Computed values

r2SCAN predicts that Mg2CdZnSe4 (magnesium cadmium zinc selenide) [P-42m] (with the lattice vectors of Mg2CdZnS4) (remark: without LO-TO splitting) has a highest optical phonon frequency at Γ of 368 cm-1.
r2SCAN predicts that Ge4RuP4 [P1] (-1.5% biaxial strain parallel to (001)) (remark: without LO-TO splitting) has a highest optical phonon frequency at Γ of 429 cm-1.